First-principles data

r²SCAN-D4//PBE0-D3(BJ) gives the gas-phase reaction AlH(CH3)I → Al(CH3)I + H (remark: not checked against measurements) a reaction enthalpy at 298 K of 328.3 kJ/mol.
RPBE//PBE0-D3(BJ) gives the gas-phase reaction Ni(PF3)4 → Ni(PF3)3 + PF3 (remark: the same calculation in ωB97M-V missed its lab check) a reaction enthalpy at 298 K of 95.1 kJ/mol.
ωB97M-V//ωB97X-D3(BJ) gives the gas-phase reaction Si(CH3)3(OCH3) + Si(NH2)4 → Si(CH3)3(NHSi(NH2)3) + CH3OH (second reactant: a molecular model of an amino group; surface modeled: silicon nitride) (remark: not checked against measurements) a reaction enthalpy at 298 K of 36.3 kJ/mol, a Gibbs energy of reaction at 100 °C and 1 bar of 37.4 kJ/mol, a Gibbs energy of reaction at 200 °C and 1 bar of 38.0 kJ/mol, a Gibbs energy of reaction at 300 °C and 1 bar of 38.8 kJ/mol and a Gibbs energy of reaction at 400 °C and 1 bar of 39.6 kJ/mol.
r²SCAN-D4//ωB97X-D3(BJ) predicts that the gas-phase ligand exchange Pt(acac)2 + BH3 → PtH(acac) + BH2OC(CH3)(CHC(CH3)(O)) (acac: acetylacetonate) (remark: not checked against measurements) has a reaction enthalpy at 298 K of 0.9 kJ/mol.
ωB97M-V//PBE0-D3(BJ) predicts that the gas-phase reaction Ir(iPr-amd)(C2H4)2 + H2 → IrH(C2H4)2 + HiPr-amd (iPr-amd: N,N'-diisopropylacetamidinato) (remark: not checked against measurements) has a reaction enthalpy at 298 K of 107.9 kJ/mol, a Gibbs energy of reaction at 298 K and 1 bar of 76 kJ/mol, a Gibbs energy of reaction at 500 K and 1 bar of 55 kJ/mol and a Gibbs energy of reaction at 700 K and 1 bar of 35 kJ/mol.
r²SCAN-D4//PBE0-D3(BJ) gives the gas-phase reaction Co(iPr-amd)2 → CoH(iPr-amd) + CH3CH(CH3)NC(CH3)NC(CH3)CH3 (iPr-amd: N,N'-diisopropylacetamidinate) (remark: not checked against measurements) a reaction enthalpy at 298 K of 242.7 kJ/mol.
ωB97M(2)//PBE0-D3(BJ) predicts that the gas-phase reaction AlH2(CH3CH(CH3)O) → AlH3 + CH3C(CH3)O (remark: the same calculation in ωB97M-V missed its lab check) has a reaction enthalpy at 298 K of 185.7 kJ/mol.
r²SCAN-D4//PBE0-D3(BJ) gives the gas-phase reaction In(OEt)3 + HF → InF(OEt)2 + EtOH (remark: not checked against measurements) a reaction enthalpy at 298 K of -32.8 kJ/mol.
ωB97M-V//PBE0-D3(BJ) predicts that the gas-phase reaction Co(acac)2 → Co(acac) + acac (acac: acetylacetonate) (remark: not checked against measurements) has a reaction enthalpy at 298 K of 439.8 kJ/mol.
r²SCAN-D4//ωB97X-D3(BJ) predicts that the gas-phase ligand-exchange reaction ScBr$_{3}$ + AlH$_{3}$ → ScHBr$_{2}$ + AlH$_{2}$Br (remark: not checked against measurements) has a reaction enthalpy at 298 K of 65.1 kJ/mol.
PW6B95-D3(BJ)//ωB97X-D3(BJ) gives the gas-phase reaction NH3 + SiF(OSiH3)3 → HF + Si(NH2)(OSiH3)3 (second reactant: a molecular model of a fluoride; surface modeled: silica) (remark: not checked against measurements) a reaction enthalpy at 298 K of 84.6 kJ/mol.
r²SCAN-D4//PBE0-D3(BJ) predicts that the gas-phase reaction Zr(NHEt)(NMe2)3 → Zr(NH2)(NMe2)3 + C2H4 (remark: not checked against measurements) has a reaction enthalpy at 298 K of 71.9 kJ/mol.
r²SCAN-D4//ωB97X-D3(BJ) predicts that the gas-phase ligand-exchange reaction TiF$_{4}$ + Al(CH$_{3}$)$_{2}$Cl → TiClF$_{3}$ + Al(CH$_{3}$)$_{2}$F (remark: not checked against measurements) has a reaction enthalpy at 298 K of 3.9 kJ/mol.
optB88-vdW//PBE0-D3(BJ) gives the gas-phase reaction MoCl5 → MoCl4 + Cl a reaction enthalpy at 298 K of 227.7 kJ/mol.
r²SCAN-D4//PBE0-D3(BJ) predicts that the gas-phase reaction Zr(N(CH3)2)3Cp → Zr(N(CH3)2)2Cp + N(CH3)2 (remark: not checked against measurements) has a reaction enthalpy at 298 K of 324.0 kJ/mol.
PBE0-D3(BJ) predicts that the gas-phase reaction MoOBr4 → MoOBr3 + Br (remark: not checked against measurements) has a reaction enthalpy at 298 K of 133.9 kJ/mol and a reaction entropy at 298 K and 1 bar of 155 J/(mol K).